VCr₃B₂ (space group Fmm2), -0.8% uniaxial strain along [001]
functional: PET-OMat-S (machine-learned potential)
lowest optical-branch frequency at the BZ center (negative for an imaginary mode): -194.0 cm⁻¹

PdGaO₂ (space group P6₃/mmc)
functional: SevenNet-l3i5 (machine-learned potential)
lowest optical-branch frequency at the BZ center (negative for an imaginary mode): 52.55 cm⁻¹

SrSbBiO₆ (space group P312), -1.5% uniaxial strain along [11-20]
functional: DFT-r2SCAN
lowest optical-branch frequency at the BZ center (negative for an imaginary mode): 109.1 cm⁻¹
mean high-frequency relative permittivity: 3.646
direction-averaged n(0): 1.909

CaMgSe2 (space group P4/mmm)
functional: DFT-r2SCAN
lowest optical-branch frequency at the BZ center (negative for an imaginary mode): 81.28 cm⁻¹

PbMgSnSe3 (space group Imm2)
functional: DFT-PBEsol
lowest optical-branch frequency at the BZ center (negative for an imaginary mode): 12.28 cm⁻¹

LaPd₂Ga (space group R3̄m), on the lattice of LaNi2Ga
functional: DFT-r2SCAN
lowest optical-branch frequency at the BZ center (negative for an imaginary mode): 112.8 cm⁻¹

B19 MoPt, -2.4% biaxial strain in the (010) plane, other dimensions held
functional: DFT-r2SCAN
lowest optical-branch frequency at the BZ center (negative for an imaginary mode): 102.2 cm⁻¹

Mg₂GeO₄ (space group P3̄m1)
functional: SevenNet-l3i5 (machine-learned potential)
lowest optical-branch frequency at the BZ center (negative for an imaginary mode): 118.7 cm⁻¹

RhPtAl2 (space group Cmmm), on the lattice of RhNiAl2
functional: DFT-HSE06
remark: doubtful: it relaxed to a cell whose proportions differ from the given one's by over 8%
lowest optical-branch frequency at the BZ center (negative for an imaginary mode): 86.60 cm⁻¹

GeSiC (space group P3m1)
functional: DFT-r2SCAN
lowest optical-branch frequency at the BZ center (negative for an imaginary mode): 93.91 cm⁻¹

InAlPBi (space group Pmc2₁)
functional: DFT-PBEsol
remark: metallic, and in good metals electrons carry most of the heat; the lattice part leaves out scattering by electrons, so may be too high
lowest optical-branch frequency at the BZ center (negative for an imaginary mode): 15.49 cm⁻¹
mean κ_lat (T = 300 K): 5.477 W/mK
lattice thermal conductivity (κxx + κyy + κzz)/3 at 300 K with one isotope per element: 5.480 W/mK

Ir₂Cu₂Ni (space group C2/m)
functional: PET-OMat-S (machine-learned potential)
lowest optical-branch frequency at the BZ center (negative for an imaginary mode): 64.45 cm⁻¹

RuPdAs (space group F4̄3m)
functional: DFT-HSE06
lowest optical-branch frequency at the BZ center (negative for an imaginary mode): 220.5 cm⁻¹

ordered As₂Se₁.₅Te₁.₅ (space group Cm), -3% biaxial strain in the (100) plane
functional: rVV10
lowest optical-branch frequency at the BZ center (negative for an imaginary mode): 33.54 cm⁻¹

Hf₄ZnSnN₂ (space group P6̄m2)
functional: DFT-PBEsol
lowest optical-branch frequency at the BZ center (negative for an imaginary mode): 50.56 cm⁻¹
phonon-limited basal-plane resistivity at 300 K: 20.88 uOhm cm
c-axis ρe-ph at 300 K: 110.6 uOhm cm
e-ph coupling constant: 0.336
electron MFP at 300 K: 6.836 nm

V₂Co₃Ni (space group Cmmm), at 10 GPa
functional: DFT-HSE06
lowest optical-branch frequency at the BZ center (negative for an imaginary mode): 126.0 cm⁻¹

Ru₂PtCuAl₄ (space group C222)
functional: DFT-PBEsol
lowest optical-branch frequency at the BZ center (negative for an imaginary mode): 95.68 cm⁻¹
e-ph coupling constant: 0.336
electron MFP at 300 K: 5.057 nm

Rb₂ZrCl₆ (space group R3̄)
functional: rVV10
lowest optical-branch frequency at the BZ center (negative for an imaginary mode): 18.57 cm⁻¹

Ba3SrAg4Se6 (space group Cm), -1% biaxial strain in the (100) plane
functional: PET-OMat-S (machine-learned potential)
lowest optical-branch frequency at the BZ center (negative for an imaginary mode): 35.84 cm⁻¹

BeHgCdTe₃ (space group Imm2)
functional: DFT-HSE06
lowest optical-branch frequency at the BZ center (negative for an imaginary mode): 28.06 cm⁻¹

AuZn₄ (space group I4/mmm)
functional: DFT-PBEsol
lowest optical-branch frequency at the BZ center (negative for an imaginary mode): 72.24 cm⁻¹

AgCu (space group P6₃/mmc), on the lattice of SnCu
functional: BEEF-vdW
lowest optical-branch frequency at the BZ center (negative for an imaginary mode): 56.77 cm⁻¹

LuCu4Au (space group F-43m)
functional: MACE-MPA-0 (machine-learned potential)
lowest optical-branch frequency at the BZ center (negative for an imaginary mode): 71.07 cm⁻¹

BaCa₂Sb₂ (space group P3̄m1)
functional: DFT-HSE06
lowest optical-branch frequency at the BZ center (negative for an imaginary mode): 72.21 cm⁻¹

IrAg₇ (space group Fm3̄m), +3% biaxial strain in the (001) plane
functional: BEEF-vdW
lowest optical-branch frequency at the BZ center (negative for an imaginary mode): 53.20 cm⁻¹

Z-phase TaCrN (space group P4/nmm), +1.5% biaxial strain in the (001) plane
functional: DFT-r2SCAN
lowest optical-branch frequency at the BZ center (negative for an imaginary mode): 107.7 cm⁻¹

CsSbS₂ (space group R3m)
functional: MACE-MPA-0 (machine-learned potential)
lowest optical-branch frequency at the BZ center (negative for an imaginary mode): -26.34 cm⁻¹

Hf₂ZrSe₄Te₂ (space group P3m1), at 2 GPa
functional: rVV10
lowest optical-branch frequency at the BZ center (negative for an imaginary mode): 23.12 cm⁻¹

SrRuP (space group P4/nmm)
functional: DFT-PBEsol
lowest optical-branch frequency at the BZ center (negative for an imaginary mode): 85.49 cm⁻¹
phonon-limited basal-plane resistivity at 300 K: 38.35 uOhm cm
c-axis ρe-ph at 300 K: 52.05 uOhm cm
e-ph coupling constant: 0.389
electron MFP at 300 K: 7.267 nm

CuPtAl₂ (space group Pmmm)
functional: DFT-PBEsol
lowest optical-branch frequency at the BZ center (negative for an imaginary mode): 102.1 cm⁻¹

Rb₂CdF₄ (space group I4/mmm), +0.8% biaxial strain in the (001) plane
functional: DFT-r2SCAN
lowest optical-branch frequency at the BZ center (negative for an imaginary mode): 54.88 cm⁻¹
mean high-frequency relative permittivity: 2.148
direction-averaged n(0): 1.466
extraordinary minus ordinary refractive index: -0.002

In₃Ga₃As₂P₄ (space group Pmm2)
functional: PET-OMAD-S (machine-learned potential)
lowest optical-branch frequency at the BZ center (negative for an imaginary mode): 42.38 cm⁻¹
mean κ_lat (T = 300 K): 16.24 W/mK
lattice thermal conductivity (κxx + κyy + κzz)/3 at 300 K with one isotope per element: 16.40 W/mK